First-principles data

U3Si2Ge2 in I4/mmm, tetragonal; MACE-MPA-0 (machine-learned potential); average volume per atom: 20 Å3/atom